Calculations on scission of surface-bound CH₃NH₂ into surface-bound CH₃ and NH₂ on Mo(321) with harmonic transition-state theory on rev-vdW-DF2 (remark: this method missed its lab check on barriers) yield a log10 k_f(200 °C) in s⁻¹ of 2.6, a log10 k_f(300 °C) in s⁻¹ of 4.5, a log10 k_f(400 °C) in s⁻¹ of 5.8, a lg(k_rev/s⁻¹) at 300 °C, site-normalised, unit coverages of -11.8 and a log10 of the reaction probability per gas-surface collision at 300 °C of -0.5.
Calculations on the reaction Ru(cymene)(tmm)* → Ru(tmm)* + cymene* on Ru(0001) (cymene: p-cymene, tmm: trimethylenemethane) with harmonic transition-state theory on optB88-vdW//rev-vdW-DF2 (remark: the same calculation in rev-vdW-DF2 missed its lab check on barriers; DFT didn't follow the whole path; the saddle is mainly another motion than the bond's breaking) yield a log10 k_f(200 °C) in s⁻¹ of 4.0, a log10 k_f(300 °C) in s⁻¹ of 5.6, a log10 k_f(400 °C) in s⁻¹ of 6.6, a lg(k_rev/s⁻¹) at 300 °C, site-normalised, unit coverages of -18.5 and a log10 of the reaction probability per gas-surface collision at 300 °C of 0.0.
With harmonic transition-state theory on r2SCAN+rVV10//rev-vdW-DF2, we obtain for the dissociation of Rh(acac)2* into Rh(acac)* and acac* on the Rh(211) surface (acac: acetylacetonate) (remark: the same calculation in rev-vdW-DF2 missed its lab check on barriers; the slab's lower magnetic state isn't used) a log10 k_f(200 °C) in s⁻¹ of 8.3, a log10 k_f(300 °C) in s⁻¹ of 9.1, a log10 k_f(400 °C) in s⁻¹ of 9.7 and a lg(k_rev/s⁻¹) at 300 °C, site-normalised, unit coverages of 6.0.